Calculated properties

[DFT-r2SCAN] Ni-segregated Cu(111)/3C-SiC(-1-1-1) coincidence interface, C-terminated, Γ = 1/0.72 atoms/nm², 13:9 interface supercell, twisted by 13.9°, SiC lattice strained -1.4% and -1.4% (remark: not checked against measurements; an idealized interface, with no sites tried inside the SiC): free-surface segregation energy in copper, solute on the Cu fracture surface, referenced to a bulk substitutional site (negative if bound) = 0.03 eV